Computed values

1. slab model of the orthorhombic Pca21 ZrO2 (101) surface (free-standing, 8 cation layers), polar axis along c, 4 H2O adsorbed on each surface and 1 H⁺ transferred from the positive to the negative surface per 37 Å² cell: r2SCAN+rVV10 (remark: not checked against measurements) mean bond distance to the cations for 3-coordinate OH on the positively polarised face 2.28 angstrom, ⟨q_Bader⟩ for OH coordinated by 3 cations on the positive polar face -0.70 e, mean atoms-in-molecules (AIM) charge of H2O linked to 1 cation on the positively poled face 0.01 e